First-principles data

Ta₄MnSi₃ in I4/mcm; r²SCAN; formation enthalpy -0.58 eV per atom
CrNi12Ge3 in P4/mmm; r²SCAN; shortest Cr–Ni bond length 2.48 Å; minimum Ni–Ni interatomic distance 2.48 Å; shortest Ni–Ge bond length 2.49 Å